Simulation summary

Calculations on TiHfTa2O8 (space group Immm, no. 71) with PBE yield a density of electronic states g(E) within roughly 0.4 eV on either side of the Fermi level of 0.435 states/eV per atom, a degree of spin polarisation around EF of 41.91 % and a largest local magnetic moment (spin contribution) of 0.560 μ_B.
With PBEsol, we obtain for Pb6SiC5 (space group Cm, no. 8) a density of electronic states g(E) within roughly 0.4 eV on either side of the Fermi level of 0.338 states/eV per atom.
Calculations on TaSiC2 (space group P3m1, no. 156) with r²SCAN+rVV10 yield a density of electronic states g(E) within roughly 0.4 eV on either side of the Fermi level of 0.261 states/eV per atom.
Calculations on Mg9Co2K (space group P6/mmm, no. 191) with LAK yield a density of electronic states g(E) within roughly 0.4 eV on either side of the Fermi level of 0.574 states/eV per atom, a degree of spin polarisation around EF of -21.07 % and a largest local magnetic moment (spin contribution) of 1.552 μ_B.
Calculations on InB7N8 (space group P-6m2, no. 187) with PBE+D3(BJ) (remark: doubtful) yield a density of electronic states g(E) within roughly 0.4 eV on either side of the Fermi level of 0.060 states/eV per atom.
With r²SCAN+rVV10, we obtain for Mo3NbS8 (space group Imm2, no. 44) (remark: doubtful) a density of electronic states g(E) within roughly 0.4 eV on either side of the Fermi level of 0.228 states/eV per atom.
Calculations on PtW3S5Se3 (space group P3m1, no. 156) with rev-vdW-DF2 yield a density of electronic states g(E) within roughly 0.4 eV on either side of the Fermi level of 0.240 states/eV per atom.
With WC, we obtain for Nb2TiWO8 (space group Pm, no. 6) (uniaxial strain ε = +0.5% along [001]) a density of electronic states g(E) within roughly 0.4 eV on either side of the Fermi level of 0.469 states/eV per atom.
With r²SCAN, we obtain for RbC8 (space group Fddd) (-2.25% uniaxial strain along [010], other dimensions held) (remark: doubtful) a density of electronic states g(E) within roughly 0.4 eV on either side of the Fermi level of 0.173 states/eV per atom.
With PBE, we obtain for HgSb (space group Pbca, no. 61) a density of electronic states g(E) within roughly 0.4 eV on either side of the Fermi level of 0.132 states/eV per atom.
With PBEsol, we obtain for Au2Ag3In5Bi2 (space group Cm) (on the lattice of Au2Ag3In5Sn2) a density of electronic states g(E) within roughly 0.4 eV on either side of the Fermi level of 0.377 states/eV per atom.
Calculations on TiWHf2O8 (space group Cmm2, no. 35) (uniaxial strain ε = -1.2% along [001]) with PBEsol yield a density of electronic states g(E) within roughly 0.4 eV on either side of the Fermi level of 0.358 states/eV per atom, a degree of spin polarisation around EF of 53.76 %, a largest local magnetic moment (spin contribution) of 1.031 μ_B, an energy difference ΔE with respect to the unstrained lattice of 1.799 meV per atom and an axial stress under uniaxial loading (tensile positive) of -3.728 GPa.